Calculated properties

MnFe2Al [I4/mmm], P = 12 GPa by r²SCAN → largest local spin magnetic moment μ_spin 2.449 μ_B